Q: What does r²SCAN+rVV10 give for monoclinic Cs2Mg(SCN)4·2H2O in C2/c, monoclinic?
A: The mean Bader basin volume (S) is 29.9 Å³.

Q: What does r²SCAN give for rhombohedral BaPt2CuZn4 in R-3m, rhombohedral?
A: The width of hyperbolic range is 0.00 eV and the mean interband ε2 from 800 to 2500 nm is 49.